compound & symmetry & case & functional & remark & result \\
\hline
Cu3CrS3 & R-3 & - & HSE06 hybrid DFT & - & calculated band-gap energy 1.1 eV \\
Sc₃TeSe & P6₃mc & - & r2SCAN meta-GGA & the magnetic order is undecided & site magnetic moment (max.) 0.19 μB; magnetization 0.00 T; modulus of the electron spin polarization P(EF) 0.00 %; ferromagnetic stabilization energy relative to the lowest competing magnetic order -1 meV per magnetic atom \\
PtVO₄ & Pmc2₁ & - & r2SCAN+U & the magnetic order is undecided & magnetization M 0.0 Bohr magnetons per atom \\
Ag₂SiO₃ & Pca2₁ & - & r2SCAN+rVV10 & - & formation energy -1.6 eV per atom \\
KLi₂BaBi₂Te₂ & P4mm & - & r2SCAN+rVV10 & - & magnetization M 0.0 Bohr magnetons per atom \\
Tb₄Ga₂O₉ & P2₁/c & - & r2SCAN meta-GGA & - & κL along the highest-κ direction at 300 K (r2SCAN, BTE) 2.89 W/mK \\
GaPON₂ & Cc & temperature: 300 & r2SCAN meta-GGA & - & κL along the highest-κ direction at 300 K (r2SCAN, BTE) 30.35 W/mK; directionally averaged lattice thermal conductivity κl at 300 K for a monoisotopic composition (Peierls–Boltzmann equation, r2SCAN) 25.07 W/mK; proportion of heat-carrying phonon scattering due to four-phonon interactions in an r2SCAN BTE calculation at 300 K 8.2 %; Λ50 at 300 K (phonon BTE, r2SCAN) 213.5 nm; lattice contribution to the thermal conductivity along a at 300 K (Boltzmann transport, r2SCAN functional) 19.39 W/mK; lattice contribution to the thermal conductivity along b at 300 K (Boltzmann transport, r2SCAN meta-GGA) 25.00 W/mK \\
Na₂PtO₂ & Immm & temperature: 300 & Boltzmann equation in PET-MAD, on a structure that the potential relaxed and DFT didn't & - & off-diagonal fraction κOD/κL at 300 K (phonon Boltzmann transport, MLFF) 0.88 %; relative contribution of four-phonon processes to the scattering of heat-carrying modes at 300 K, from the Boltzmann transport equation with a machine-learned potential 15.0 %; phonon mean free path at which the normalized cumulative κL reaches 0.5 (BTE with an MLFF, T = 300 K) 39.1 nm; phonon thermal conductivity along a at 300 K from the BTE with MLIP force constants 9.19 W/mK; κ_lat along the b axis at 300 K from the phonon Boltzmann equation with a machine-learned potential 38.09 W/mK; lattice thermal conductivity along the c axis at 300 K (BTE, MLIP) 5.63 W/mK \\
SnSbSe₃ & R3m & - & isotropic Eliashberg theory in PBEsol & - & superconducting transition temperature from isotropic Eliashberg theory 6.1 K \\
MgZr₆In & Fm-3m & - & r2SCAN meta-GGA & - & volume per atom 22 Å3/atom \\
KTlSe & R3m & - & r2SCAN+rVV10 & - & calculated band-gap energy 1.7 eV \\
MgVO₂ & P4/mmm & temperature: 300, mass of: Mg, mass: 50.9 & Boltzmann equation in r2SCAN+U, with Mg's mass set to 50.9 & - & r2SCAN+U BTE mode-averaged phonon linewidth normalized by frequency at 300 K with mass substitution on one element 1.24 %; coherence fraction κC/κL at 300 K (r2SCAN+U, BTE, one element's mass changed) 0.66 %; relative contribution of four-phonon processes to the scattering of heat-carrying modes at 300 K, from the r²SCAN+U Boltzmann transport equation with the atomic mass of one element modified 7.6 %; phonon mean free path at 50% cumulative lattice thermal conductivity at 300 K (BTE, r2SCAN+U, one element's mass changed) 67.2 nm \\